Simulation summary

compound & space group & system & experiment & theory & calculated band gap [eV] \\
\hline
PtAgCu & P3m1, no. 156 & - & - & HSEsol+SOC & 0.00 \\
LuCuO$_{2}$ & R$\bar{3}$m, no. 166 & +2% biaxial (10$\bar{1}$0) strain at constant perpendicular cell length & - & r²SCAN & 2.50 \\
SrMgNH & R3m & - & - & HSE & 2.62 \\
KLi$_{2}$VO$_{4}$ & I$\bar{4}$2m, no. 121 & at 2.5 GPa & - & HSE & 5.53 \\
GaAlB2N4 & R3m & +2% biaxial strain in the (0001) plane & - & r²SCAN50 & 7.10 \\
Ti4Ru & R-3m & - & - & DFT-LDA & 0.00 \\
ScNb$_{2}$Mo & Immm, no. 71 & - & - & AM05 & 0.00 \\
PtMn$_{3}$B$_{2}$ & Fmm2, no. 42 & - & - & r²SCAN-L & 0.00 \\
SiGe$_{3}$Cl$_{8}$ & Pm, no. 6 & - & - & HSE06+D3 & 2.54 \\
TaW$_{5}$ & Cmmm, no. 65 & at 3 GPa & - & HSE & 0.00 \\
zirconium nitride & R3m, no. 160 & - & ZrN (phase not stated): band gap = 0 eV (metallic, no gap) & GGA-PBEsol & 0.00 \\
sodium bismuth titanate & Imm2, no. 44 & constrained to the NaBiHf$_{2}$O$_{6}$ lattice & unstrained Na0.5Bi0.5TiO3 (alloy, R3c): optical gap = 3.03 eV (ceramic, direct-gap Tauc plot, UV-visible Tauc plot) & r²SCAN+D3(BJ)-ATM & 3.06 \\
TiV$_{3}$Rh$_{2}$Pt$_{2}$ & Fmmm, no. 69 & - & - & GAM & 0.00 \\
SnS2 & R-3m & - & SnS2 (P-3m1): band gap = 2.28 eV (single crystal, 300 K, indirect, XPS and IPES) & PBEsol0 & 2.87 \\
TaIrGa$_{5}$ & P4/mmm, no. 123 & - & - & HSE & 0.00 \\
h-boron nitride & P6$_{3}$/mmc, no. 194 & strained +1.5% in shear between [11$\bar{2}$0] and [1$\bar{1}$00] & unstrained BN (hexagonal, P63/mmc): band gap = 6.5 eV (approximate) & HSE & 5.45 \\